According to rMS-RPBEl, Nb2Ni7 in C2/m (remark: doubtful: it includes the strain energy of another functional's geometry) has a formation energy from the elements of -0.3 eV/atom.
According to BEEF-vdW, Mn incorporated on the Si sublattice in B20 RuSi (site fraction 1/16) has a ΔE_sub of 1.6 eV.
At the r²SCAN+D3(BJ) level, P incorporated on the As sublattice (next to 2 B) in orthorhombic GaInBAs3 in Imm2 (site fraction 1/15) shows a ΔE_sub of -0.1 eV.
At the LDA level, In3Te in Pnma shows a DOS within ~0.4 eV of EF of 0.371 states/eV per atom.
At the PBEsol level, the (010) surface of NiAgIn2 in Imm2 (6.5 Å film) (remark: doubtful: the cell's symmetry or starting geometry may have kept it from a lower structure) shows a DOS within ~0.2 eV of EF of 0.465 states/eV per atom.
At the r²SCAN+SOC level, a hexagonal AlPt2Y3Mg3(10-10) slab in P-62m (12.9 Å slab) shows a surface energy σ of 1.3 J/m².
According to PBEsol, an orthorhombic MgBaS2(001) slab in Pnma (20.7 Å slab) has an ionisation energy of 5.8 eV.
According to HSE06, an orthorhombic Au2Nb(001) slab in Cmcm (12.0 Å slab) (remark: doubtful: it includes the strain energy of another functional's geometry) has a surface energy σ of 1.1 J/m².
At the LDA level, a trigonal Al3GaAs3Sb(11-20) slab in P3m1 (8.2 Å slab) shows an ionisation energy of 5.3 eV.
According to rMGGAC, a rhombohedral Al4GaP2As3(11-20) slab in R3m (4.0 Å slab) has an ionisation energy of 6.3 eV.
According to r²SCAN+D3(BJ), tetragonal SnCu3O4 in I4mm has a volume per atom of 14 Å³ per atom.
According to PET-OMAD-S (machine-learned potential), orthorhombic Zr3Mg in Pmmn has a volume per atom of 22 Å³ per atom.
At the PBEsol+D3 level, a monoclinic InHg2CuSe4(010) slab in Cm (6.3 Å slab) shows a CBM depth below vacuum of 4.1 eV.
At the HSE03 level, a rhombohedral AlGaAsSb(11-20) slab in R3m (4.2 Å slab) shows a CBM depth below vacuum of 3.6 eV.
At the MS-B86bl level, Bi substituting for Sn in AgCuHgSnS4 in I-4 (1 in 4) (remark: doubtful: it includes the strain energy of another functional's geometry) shows a ΔE_sub of 1.2 eV.
At the r2SCAN level, tetragonal Zn2Au3Ti in P4/mmm shows a cell length a of 3.067 Å and a c lattice constant of 10.26 Å.
At the PBEsol level, Ru incorporated on the Rh sublattice in cubic InCuPdRh in F-43m (site fraction 1/8) (remark: doubtful) shows a ΔE_sub of 1.4 eV.
At the optB86b-vdW level, tetragonal AuTaHf in P4/nmm shows a DOS within ~0.2 eV of EF of 0.811 states/eV per atom.
According to HSE06, Cl incorporated on the N sublattice in hexagonal FeBa3N3 in P6_3/m (site fraction 1/12) has a DOS within ~0.4 eV of EF of 0.101 states/eV per atom, a net magnetic moment of the simulation cell (spin only) of 0.000 μB and a maximum atom-resolved spin moment of 2.852 μB.
At the PBEsol level, Ag substituting for Na in K2Na2SeTe in P4mm (1 in 8) shows a ΔE_sub of 1.3 eV.
At the HSE06 level, the (0001) surface of Cu3In in P63/mmc (8.6 Å film) shows a DOS within ~0.2 eV of EF of 0.284 states/eV per atom.
According to HSE06, Cs4RhO4 in C2/m has a cell length a of 10.49 Å, a b lattice parameter of 6.721 Å, a c lattice constant of 6.812 Å, a D_calc of 5.137 g cm⁻³, a ⟨dNN⟩ of 2.372 Å and a lattice angle β of the conventional cell of 109.8 °.
According to HSE06, a sheet of MoTe2 has a CBM depth below vacuum of 3.6 eV.
At the HSE12s level, a neutral Pd vacancy defect (site 1 of 2) in orthorhombic InPd3Nb12 in Pmmm (32 atoms per supercell) shows a DOS within ~0.4 eV of EF of 0.886 states/eV per atom.